| Compound | Space group | Method | Compression modulus [GPa] |
|---|---|---|---|
| rhombohedral S6Se2Sn3Ti | R-3m, no. 166 | PET-OMAD-S (machine-learned potential) | 38 |
| tetragonal Al2FeIr2MnTi2 | P-4m2, no. 115 | PET-OMat-S (machine-learned potential) | 204 |